{"compound": "RbAlS3", "space_group": "Cc, monoclinic", "method": "a fit to the RPA's screening (on r2SCAN's bands)", "inverse range of the screening [Å⁻¹]": 1.19}
{"compound": "CoNi2AlSi5", "space_group": "C2/c", "method": "r2SCAN", "volume [Å³/atom]": 13.0}